{"compound": "UV2", "space_group": "#227", "method": "LDA", "cell volume per atom [Å³ per atom]": 15}